Task: estimate the HSE result for $\mathrm{Ge_{Ga}}$ (site 2 of 2) in GaIn$_3$O$_6$ [#148] (on 1 of 4 sublattice sites).
Answer: computed maximum gap around the Fermi energy 2.704 eV and computed occupied-unoccupied gap 0.000 eV